Formula, Space group, Case, Theory, Remark, Surface energy per unit area [J m⁻²]
Ga₈Rh₃Y₃, No. 71, (0 1 1) surface, DFT (r2SCAN), -, 1.38
AlMg₂CuSe₄, No. 31, (0 1 0) surface, r2SCAN+rVV10, -, 0.58
TiNiF₆, No. 148, (02-21) surface, r2SCAN+U, -, 0.60
Fe7Ni5, P4/mmm, (001) surface, DFT (r2SCAN), -, 2.43
Ni₃Zr₃Sb₄, No. 220, "(3 1 0) surface, NM calculation", DFT (r2SCAN), may be polar, 1.43
ordered TiGe₀.₂₅Si₁.₇₅, No. 24, (1 0 1) surface, DFT (r2SCAN), -, 1.92
Ba₄N₂Cl₅, No. 71, (0 1 1) surface, r2SCAN+rVV10, -, 0.35
ordered Zr₀.₅Ti₀.₅N, No. 123, (0 0 1) surface, DFT (r2SCAN), -, 1.56
SrSb3, C2/m, (111) surface, DFT (r2SCAN), -, 0.38
Zr3Si, P42/n, (001) surface, DFT (r2SCAN), -, 1.84
TlSeS, C2, (310) surface, r2SCAN+rVV10, perhaps lowered by a distortion, 0.28
Ga₇Cu₂Ir, No. 128, (1 1 0) surface, DFT (r2SCAN), -, 0.94